Calculated properties

compound  case  method  remark  log10 of the Eyring rate per bond in s⁻¹ (80 °C, 1 mol/L of etchant)
cleavage of the Y-O bond in Y(OH)$_2$(H$_2$O)-OSi(OH)$_3$ (a model cluster for Y silicate) by aqueous HF  3 additional explicit water molecules, 1 M etchant, pathway in which the metal first binds the incoming group  r²SCAN-D4/SMD//B3LYP-D4  this method missed its lab check; the change with temperature is unreliable; the metal has fewer neighbors than in many solids, so may react far more easily than its film; the metal may hold too few waters; ωB97M-V's barriers on metals are below measured ones; forms with a further bridge, which can be much lower, were left out  8.4